According to r2SCAN, a Ga atom (bonded to 4 O at 1.83 to 1.93 Å) (the higher in coupling of 2 such) in amorphous InGaZnO4 (defect-free, quenched sample 3) (remark: such values missed their lab check; a learned potential made the glass) has a NQCC C_Q for Ga-71 of 16.4 MHz and an asymmetry ηQ of the quadrupole coupling tensor of 0.62.